PBEsol predicts that BiAg3Rb2NaSb (space group #160) has a lowest zone-center optical phonon frequency (negative if imaginary) of 48.03 cm⁻¹.
SevenNet-0 (machine-learned potential) predicts that Cs2HfF6 (space group Fm-3m) has a lowest zone-center optical phonon frequency (negative if imaginary) of -32.51 cm⁻¹.
rVV10 predicts that C16H10ZnN4O2 (space group #2) (under 3 GPa pressure) has a lowest zone-center optical phonon frequency (negative if imaginary) of -63.88 cm⁻¹.
rVV10 gives GaNBr (space group #12) a lowest zone-center optical phonon frequency (negative if imaginary) of -37.34 cm⁻¹.
MACE-MPA-0 (machine-learned potential) predicts that TiSSe4O12 (space group #2) has a lowest zone-center optical phonon frequency (negative if imaginary) of -376.0 cm⁻¹.
When CuInS2 (chalcopyrite, I-42d) is measured, the refractive index is 2.6. PBEsol gives CuAu-ordered CuInS2 (space group P-4m2) a lowest zone-center optical phonon frequency (negative if imaginary) of 65.20 cm⁻¹, a R(589 nm) of 26.39 %, an optical constant n at 589 nm of 2.842, an absorption index k at 589 nm of 0.827, an optical constant n at 193 nm of 1.812 and an absorption index k at 193 nm of 1.776.
PBEsol gives Mn5Mo2 (space group I4/mmm) (remark: doubtful) a lowest zone-center optical phonon frequency (negative if imaginary) of 104.3 cm⁻¹.
SevenNet-l3i5 (machine-learned potential) predicts that Pb2HgSr4 (space group #166) has a lowest zone-center optical phonon frequency (negative if imaginary) of 35.66 cm⁻¹.
PBEsol gives Hf3AlN2 (space group Immm) a lowest zone-center optical phonon frequency (negative if imaginary) of -88.67 cm⁻¹.
PBEsol gives Pt4YCa3 (space group #139) a lowest zone-center optical phonon frequency (negative if imaginary) of 50.90 cm⁻¹.
SevenNet-l3i5 (machine-learned potential) gives Ti3Ag3Ni2 (space group R-3m) a lowest zone-center optical phonon frequency (negative if imaginary) of -74.35 cm⁻¹.
SevenNet-0 (machine-learned potential) gives Ga6CoBa (space group #123) a lowest zone-center optical phonon frequency (negative if imaginary) of 52.80 cm⁻¹.
SevenNet-0 (machine-learned potential) gives Ni2AgCu2In (space group P3m1) a lowest zone-center optical phonon frequency (negative if imaginary) of 70.54 cm⁻¹.
PBEsol gives a 2D sheet of TiSSe (+2% in-plane uniaxial strain perpendicular to the shortest lattice vector) a lowest zone-center optical phonon frequency (negative if imaginary) of 139.1 cm⁻¹.
PBEsol gives Sn3Ag2 (space group #194) a lowest zone-center optical phonon frequency (negative if imaginary) of 32.29 cm⁻¹.
r2SCAN gives ZrScP2 (space group #166) a lowest zone-center optical phonon frequency (negative if imaginary) of 172.3 cm⁻¹.
LDA predicts that InBN2 (space group #164) has a lowest zone-center optical phonon frequency (negative if imaginary) of -600.5 cm⁻¹.
PET-OMat-S (machine-learned potential) predicts that Ru2Sc4Li (space group #166) has a lowest zone-center optical phonon frequency (negative if imaginary) of 94.08 cm⁻¹.
BEEF-vdW gives CaIn2O4 (calcium indium oxide) (space group #227) a lowest zone-center optical phonon frequency (negative if imaginary) of 90.26 cm⁻¹.
PET-OMat-S+D3(BJ) (machine-learned potential) gives KRbBrI (space group #123) a lowest zone-center optical phonon frequency (negative if imaginary) of 25.92 cm⁻¹.
PET-OMAD-S (machine-learned potential) gives rorisite (CaFCl) (biaxially strained by -2.4% in the (001) plane) a lowest zone-center optical phonon frequency (negative if imaginary) of 142.9 cm⁻¹.
r2SCAN+D3(BJ) gives AgH4C2N3Te2 (space group #14) a lowest zone-center optical phonon frequency (negative if imaginary) of 20.64 cm⁻¹, an orientationally averaged electronic relative permittivity εr,∞ of 4.325 and a n∞ (orientational average) of 2.080.
MACE-MPA-0 (machine-learned potential) predicts that CdHgSSe (space group P3m1) has a lowest zone-center optical phonon frequency (negative if imaginary) of 30.78 cm⁻¹.
SevenNet-l3i5 (machine-learned potential) gives InCu2Li6 (space group #71) a lowest zone-center optical phonon frequency (negative if imaginary) of 81.13 cm⁻¹.